First-principles data

a-InGaZnO4, O atom (bonded to 2 In, 1 Ga and 1 Zn; 2.83 Å from the defect) at interstitial H (charge -1; as H on metal; nearest metals In at 1.9 Å, In at 1.9 Å, Ga at 2.8 Å, Ga at 2.8 Å and Zn at 3.2 Å) by LAK on r2SCAN geometries (remark: such values missed their lab check; a learned potential made the glass; usually not the lowest form at this charge; includes a lasting rearrangement of the glass) -> quadrupole coupling C_Q of ¹⁷O 3.21 MHz
amorphous In-Ga-Zn-O (In:Ga:Zn = 3:1:2), O atom (bonded to 1 Ga and 3 Zn; 3.48 Å from the defect) at interstitial H (charge -1; as a hydroxyl; nearest metals Ga at 2.3 Å, In at 2.7 Å, In at 2.7 Å, Zn at 3.1 Å and In at 3.2 Å) by LAK on r2SCAN geometries (remark: such values missed their lab check; a learned potential made the glass; metals trap two of the electrons, and in HSE06 such forms are almost never as stable as charge +1; includes a lasting rearrangement of the glass; the sign means little, as η is near 1) -> quadrupole coupling C_Q of ¹⁷O -3.38 MHz
amorphous In-Ga-Zn-O (In:Ga:Zn = 1:1:2), O atom (bonded to 1 Ga and 2 Zn; 3.94 Å from the defect) at an O vacancy holding one H (charge +1; as H on metal; the missing O was bonded to 1 In, 1 Ga and 1 Zn; nearest metals Ga at 1.6 Å, In at 2.1 Å, Zn at 2.4 Å, Zn at 3.2 Å and Zn at 3.3 Å) by LAK on r2SCAN geometries (remark: such values missed their lab check; a learned potential made the glass) -> quadrupole coupling C_Q of ¹⁷O 3.94 MHz
a-In-Zn-O (cation ratio In:Zn = 1:3), O atom (bonded to 1 In and 3 Zn; 3.85 Å from the defect) at an O vacancy (charge +2; the missing O was bonded to 2 In and 1 Zn; nearest metals In at 2.3 Å, Zn at 2.3 Å, In at 2.7 Å, Zn at 2.8 Å and Zn at 2.9 Å) by LAK on r2SCAN geometries (remark: such values missed their lab check; a learned potential made the glass) -> quadrupole coupling C_Q of ¹⁷O 3.00 MHz
amorphous In-Ga-Zn-O (In:Ga:Zn = 2:1:2), O atom (bonded to 2 In, 1 Ga and 1 Zn at 1.87 to 2.26 Å), sample 3, generated by quenching, no defect introduced by LAK on r2SCAN geometries (remark: such values missed their lab check; a learned potential made the glass) -> quadrupole coupling C_Q of ¹⁷O 2.84 MHz
a-Ga-Zn-O (cation ratio Ga:Zn = 5:1), O atom (bonded to 2 Ga and 1 Zn; 3.08 Å from the defect) at an O vacancy (charge +2; the missing O was bonded to 2 Ga and 2 Zn; nearest metals Ga at 2.2 Å, Ga at 2.4 Å, Zn at 2.5 Å, Zn at 2.7 Å and Ga at 3.0 Å) by HSE06 on r2SCAN geometries (remark: such values missed their lab check; a learned potential made the glass; includes a lasting rearrangement of the glass) -> quadrupole coupling C_Q of ¹⁷O 5.70 MHz
amorphous In-Ga-Zn-O (In:Ga:Zn = 3:1:1), O atom (bonded to 1 In, 1 Ga and 1 Zn at 1.79 to 2.11 Å), sample 4, generated by quenching, no defect introduced by HSE06 on r2SCAN geometries (remark: such values missed their lab check; a learned potential made the glass) -> quadrupole coupling C_Q of ¹⁷O 5.82 MHz
a-In-Ga-O (cation ratio In:Ga = 1:1), O atom (bonded to 1 In and 2 Ga at 1.81 to 2.16 Å) (the higher in coupling of 2 such), sample 4, generated by quenching, no defect introduced by LAK on r2SCAN geometries (remark: such values missed their lab check; a learned potential made the glass) -> quadrupole coupling C_Q of ¹⁷O 5.03 MHz
amorphous In-Ga-Zn-O (In:Ga:Zn = 5:1:3), O atom (bonded to 3 In and 1 Zn; 3.21 Å from the defect) at an O vacancy holding two H (charge 0; as two H on metals; the missing O was bonded to 2 In and 1 Zn; nearest metals In at 2.1 Å, In at 2.1 Å, Zn at 2.2 Å, In at 3.2 Å and Zn at 3.2 Å) by r2SCAN (remark: such values missed their lab check; a learned potential made the glass) -> quadrupole coupling C_Q of ¹⁷O 3.24 MHz, field-gradient asymmetry η 0.76
amorphous In-Ga-Zn-O (In:Ga:Zn = 4:2:3), O atom (bonded to 2 In and 2 Zn at 1.92 to 2.13 Å), sample 2, generated by quenching, no defect introduced by LAK on r2SCAN geometries (remark: such values missed their lab check; a learned potential made the glass) -> quadrupole coupling C_Q of ¹⁷O -0.78 MHz
a-In2O3, O atom (bonded to 3 In at 2.03 to 2.10 Å), sample 2, generated by quenching, no defect introduced by r2SCAN (remark: such values missed their lab check; a learned potential made the glass) -> quadrupole coupling C_Q of ¹⁷O 6.00 MHz, field-gradient asymmetry η 0.27
amorphous In-Ga-Zn-O (In:Ga:Zn = 2:3:1), O atom (bonded to 3 Ga at 1.89 to 1.92 Å), sample 1, generated by quenching, no defect introduced by LAK on r2SCAN geometries (remark: such values missed their lab check; a learned potential made the glass) -> quadrupole coupling C_Q of ¹⁷O 5.57 MHz